crystal  space group  system  method  remark  result  expt.
tetragonal La3NdTe4Cl4  I4mm  -  PET-OMat-S (machine-learned potential)  -  G_Hill 25.44 GPa; isotropic Young's modulus in the Voigt–Reuss–Hill (VRH) scheme 66.10 GPa; highest Gamma-point phonon wavenumber of the calculated cell 246.2 cm⁻¹; excess enthalpy over a mechanical mixture of P4/nmm NdTeCl and P4/nmm LaTeCl 1.882 meV atom⁻¹; Poisson's ratio (Voigt–Reuss–Hill average) 0.299; longitudinal sound speed in the polycrystalline material 3.882 km/s  -
orthorhombic HfMoGe  Pnma  -  HSE12s  -  density of states within about 0.4 eV of the Fermi energy 0.331 states/eV per atom  -
orthorhombic MoPt2SiGe2  Pmc2_1  neutral C_i, 24 atoms per supercell, pure elements as reference  r2SCAN+rVV10  doubtful: it includes the strain energy of another functional's geometry  E_f 2.26 eV  -
Ge6SSe2Te3  P1  -  SCAN+rVV10  -  calculated widest gap in the density of states around E_F 0.393 eV; calculated E_LUMO − E_HOMO 0.393 eV  -
triclinic ordered ReS0.5Se1.5  P-1  Br_Se (site 2 of 3), on 1 of 18 sublattice sites  r2SCAN+D3(BJ)  -  substitutional energy 0.87 eV  -
monoclinic NbNi2Al5  C2/m  Co_Ni, on 1 of 8 sublattice sites  vdW-DF2  doubtful: it includes the strain energy of another functional's geometry  substitutional energy 0.11 eV  -
monoclinic K2Cu2GeS4  P2/c  Si_Ge, on 1 of 4 sublattice sites  HSE06 hybrid DFT  -  calculated widest gap in the density of states around E_F 2.728 eV; calculated E_LUMO − E_HOMO 2.728 eV  undoped K2Cu2GeS4 (monoclinic): band gap = 2.3 eV (single crystal)
orthorhombic Sr4Zn3Si  Pmm2  neutral V_Zn (site 2 of 3), 32 atoms per supercell, pure elements as reference  BEEF-vdW  doubtful: it includes the strain energy of another functional's geometry  E_f 1.01 eV  -